First-principles data

When Ti6Ga2O (titanium gallium oxide) [#225] is calculated with r2SCAN meta-GGA, the bulk elastic modulus is 146 GPa. When Sr4N2HBr [#166] is calculated with SevenNet-l3i5 (machine-learned potential), the bulk elastic modulus is 44 GPa. When the W-Ir-Rh compound W4IrRh3 [#42] is calculated with PET-OMat-S (machine-learned potential), the bulk elastic modulus is 285 GPa. When K2PbZn2S4 (potassium lead zinc sulfide) [#12] is calculated with SevenNet-l3i5 (machine-learned potential), the bulk elastic modulus is 25 GPa. When K2PdH6 (potassium palladium hydride) [#225] is calculated with r2SCAN meta-GGA, the bulk elastic modulus is 17 GPa. We ran DFT (PBEsol) on Lu2Ni2O7 (lutetium nickel oxide) [#227] (remark: doubtful: two programs disagree under PBEsol) and found that its bulk elastic modulus is 214 GPa. We ran SevenNet-l3i5 (machine-learned potential) on Cs2AgIrCl6 (cesium silver iridium chloride) [#225] and found that its bulk elastic modulus is 29 GPa. We ran r²SCAN+D3(BJ) on AlSe2 [P-1] and found that its bulk elastic modulus is 21 GPa.